First-principles data

r²SCAN-D4//ωB97X-D3(BJ) predicts that gaseous RuH3 (name: ruthenium trihydride) (remark: not checked against measurements; a ground state's spin is unsure) has an adiabatic electron affinity of 1.00 eV and an anion vertical detachment energy of 0.97 eV.
DFT (r2SCAN) predicts that a Sn substitutional on Ga in GaAl₇N₈ in #8 (alloy with an ordered atomic arrangement) (remark: this charge state isn't settled) has a Bader charge of the Sn atom (defect charge +1) of 2.06 e and a Bader charge of the Sn atom (defect charge -1) of 1.06 e.
hybrid DFT (HSE06) gives Cl_S in free-standing monolayer 2H-WS₂ under 2% biaxial tensile strain a most stable charge with Fermi level in mid gap of 1 e, a highest stable charge of 1 e and a lowest stable charge of 0.00 e.
r²SCAN+rVV10 predicts that the reaction Hf-O + HF → Hf-F + H-O of one molecule with one Hf-O bond in amorphous HfO₂ network (at one 2.17 Å bond picked as typical, with the attacked Hf bonded to 7 O, and the leaving O to 4 Hf at angles of 101°, 106° and 130° to the bond, in the product) (remark: a learned potential made the glass; other bonds change too; the molecule splits at another bond first; the attacked bond doesn't fully break) has a Bader charge of the attacked Hf of 2.70 e, a Bader charge of the leaving O of -1.32 e, a Bader charge of the molecule's F of -0.76 e and a Bader charge of the transferred H of 0.64 e.